DFT results

compound	space group	theory	total DOS at the Fermi energy calculated with SOC [per eV per atom]
Y4SnAsSe2	P2/m, #10	r²SCAN+rVV10	0.24